DFT-HSE06 predicts that Sn<sub>3</sub>PbSeS<sub>3</sub> (space group Imma, #74) (remark: doubtful: it includes the strain energy of another functional's geometry) has a relative energy vs. P4/mmm ordering of -3.683 meV/atom.